First-principles data

Crystal & System & Functional & Remark & Arrhenius activation energy of the reaction from the adsorbed state at 250 °C [eV] & log10 of the forward rate constant from the adsorbed state (s⁻¹) at 250 °C & log10 of the fraction of impinging molecules that react at 250 °C \\
\hline
clean a-HfO$_{2}$ surface & reaction Hf(NMe2)4 → Hf(NMe2)3* + NMe2* (Hf(NMe2)4 = tetrakis(dimethylamido)hafnium) at a full inhibitor layer of aniline (bound by aniline → C6H6N* + H*; 1.7 per nm²), less one molecule per cell,, A = 1.19 nm², P = 10 Pa & transition-state theory on HSE06-D3(BJ)//r²SCAN+rVV10 & not checked against measurements; from a constrained structure, not a true saddle; one patch of a glass that a learned potential made; the constraint may raise the top; the reference layer relaxed to a lower form; with estimated vibrations & 1.06 & 2.9 & 0.0 \\